Simulation summary

We ran HSE06 (relaxed in HSE06) on the O-site F dopant in low-density a-InGaZnO₄ (5.24 g/cc) (mean of the values at the individual sites) (remark: a learned potential made the glass; not checked against measurements; some of its traps are shallow in r2SCAN, and may ionise in a larger cell) and found that its transition level below conduction band (+1/-1) is -0.41 eV.

When the gas-phase dissociative ionization e⁻ + n-C3F7OCH3 → CF3CF2CF2OCH2 + H⁺ + 2 e⁻ (parent molecule: heptafluoropropyl methyl ether) is calculated with ωB97M-V//ωB97X-D3(BJ), the thermochemical threshold energy at 0 K is 17.73 eV.

When the gas-phase dissociative electron attachment e⁻ + Ir(OH)2 → Ir(OH)⁻ + OH is calculated with CCSD(T)//ωB97X-D3(BJ) (remark: not checked against measurements; a ground state's spin is unsure), the thermochemical threshold energy at 0 K is 2.63 eV.

When rhenium on the silicon site (Re_Si) in zincblende Ge₀.₅Si₀.₅ (F4̄3m) is calculated with HSE06, the distance from the Re atom to its nearest neighbour, Ge (charge +1) is 2.45 Å, the displacement of the Re atom from the lattice site (charge +1) is 0.13 Å, the distance from the Re atom to its nearest neighbour, Ge (charge -1) is 2.39 Å and the displacement of the Re atom from the lattice site (charge -1) is 0.02 Å.

We ran r2SCAN+rVV10//rev-vdW-DF2 on VCl₄ (P2₁/c) (remark: open d shells are described poorly without a U; on a k-mesh that can miss the band edges) and found that its calculated band gap is 0.40 eV.

When the reaction Ru(EtCp)2 → C14H17Ru* + H* (by C-H scission, with the H going to the surface's O; Ru(EtCp)2 = bis(ethylcyclopentadienyl)ruthenium) on ruthenium (0001) surface with an ordered (2×2) oxygen adlayer in hcp hollows at 1/4 monolayer coverage (1.01 nm² surface unit cell) is calculated with rev-vdW-DF2//r2SCAN+rVV10 (remark: not checked against measurements), the reaction energy (from the separated reactants to the adsorbed products, with the surface annealed) is -1.17 eV.

We ran HSE06 on r2SCAN+rVV10 geometries on vacancy-compensated Al-doped Pca2₁ ZrO₂, Al on 12.5% of cation sites and vacancies on 3.12% of O sites (fully relaxed, single Zr₂₈Al₄O₆₂ SQS) (remark: not checked against measurements; the polar phase is strongly distorted) and found that its calculated band gap (counting any defect levels) is 5.37 eV.

When the band of the N-C stretch of CH2 bonded to C and N (mixed with the N-C stretch of CH3 bonded to N; skeletal bend at Hf bonded to three N and O; one mode per cell) at the reacting site after the step O-H* + Hf(NEtMe)4 → O-Hf(NEtMe)3* + HNEtMe on OH/H-terminated Si(100)-(2×1) (one of each per dimer, all OH on the same side of the dimer row) (1.2 nm² supercell) is calculated with PBEsol (remark: not checked against measurements; the product may have lower forms; rough, from few k-points), the infrared intensity (per cell, summed over both in-plane directions) is 48 km/mol.

When an O atom (bonded to 1 In, 1 Ga and 2 Zn; 2.63 Å from the defect) at interstitial H (charge +1; as a hydroxyl; nearest metals Ga at 2.5 Å, In at 2.5 Å, In at 2.6 Å, Ga at 2.7 Å and In at 2.8 Å) in amorphous indium gallium zinc oxide with an atomic ratio of In:Ga:Zn = 4:2:3 is calculated with HSE06 on r2SCAN geometries (remark: such values missed their lab check; a learned potential made the glass), the quadrupole coupling C_Q of ¹⁷O is 1.54 MHz.

We ran HSE06 on r2SCAN+rVV10 geometries on a 180° wall with an (010) wall plane in the polar o-phase (Pca2_1) of HfO₂ (tetragonal pattern unchanged across the wall, polar layers lined up, nonpolar axes a and b strained by -3% and 0%, respectively) (remark: not checked against measurements) and found that its wall energy is 408.2 mJ/m² and its barrier for the whole wall to move one step (with oxygen staying in its cation tetrahedron) is 35.8 mJ/m².

We ran r2SCAN+rVV10//rev-vdW-DF2 on the reaction MoO2(C2H5)Br* + H* → MoO2Br* + C2H6* on Mo(110) (remark: the same calculation in rev-vdW-DF2 missed its lab check; the saddle is only one stage's, and another may be higher; DFT didn't follow the whole path) and found that its activation barrier from the separately adsorbed reactants is 1.53 eV.

We ran LAK + Boltzmann transport with a constant mean free path on Sr₂Pt₂In (C2/c) (structure optimized with r2SCAN, axes chosen so that a > c > b) (remark: the same calculation in r2SCAN missed its lab check; a component's sign depends on the scattering that is assumed) and found that its ordinary weak-field Hall coefficient at 295 K (negative if electron-like) (averaged over directions) is -1.42 ×10⁻¹⁰ m³/C.

We ran HSE06 on r2SCAN geometries on an O atom (bonded to 2 In and 2 Zn; 3.07 Å from the defect) at an O vacancy (charge 0; the missing O was bonded to 2 In and 2 Zn; nearest metals In at 1.7 Å, Zn at 2.2 Å, In at 2.4 Å, Zn at 2.6 Å and Zn at 3.3 Å) in amorphous InZnO_x (In/Zn = 2/1) (remark: such values missed their lab check; a learned potential made the glass; the sign means little, as η is near 1) and found that its quadrupole coupling C_Q of ¹⁷O is -0.82 MHz.

We ran LC-ωPBE-D3(BJ)/SMD//B3LYP-D4 on the aqueous cleavage of the Si-O bond of Si-OH at a corner of the cube Si8O12, whose other corners bear H (a cluster model of SiO2) by HF with H3O⁺ (3 further explicit waters, etchant at 1 mol/L, its parts already together, associative path) (remark: this method missed its lab check) and found that its Gibbs energy of the reactant complex relative to the separated reactants (25 °C) is 23.4 kJ/mol, its Gibbs energy of the first transition state relative to the separated reactants (Si-F forms and 2 H transfers, 25 °C) is 71.5 kJ/mol, its Gibbs energy of the first intermediate relative to the separated reactants (adduct, 25 °C) is 46.5 kJ/mol, its Gibbs energy of the second intermediate relative to the separated reactants (adduct, 25 °C) is 29.8 kJ/mol, its Gibbs energy of the third transition state relative to the separated reactants (Si-O breaks, 25 °C) is 61.5 kJ/mol and its Gibbs energy of the product complex relative to the separated reactants (25 °C) is 13.6 kJ/mol.

We ran r2SCAN with semicore states on a Zn atom (bonded to 4 O at 1.95 to 2.06 Å) in amorphous In-Zn oxide (In:Zn = 1:5) (defect-free, quenched sample 2) (remark: such values missed their lab check; a learned potential made the glass) and found that its quadrupole coupling C_Q of ⁶⁷Zn is 9.9 MHz.

When rutile-type NiF₂ is calculated with optB88-vdW//rev-vdW-DF2 (remark: not checked against measurements; open d shells are described poorly without a U), the harmonic free energy of formation at 200 °C (from solid Ni and F2 gas at 1 bar) is -1.617 eV/atom, the harmonic free energy of formation at 300 °C (from solid Ni and F2 gas at 1 bar) is -1.564 eV/atom and the harmonic free energy of formation at 400 °C (from solid Ni and F2 gas at 1 bar) is -1.511 eV/atom.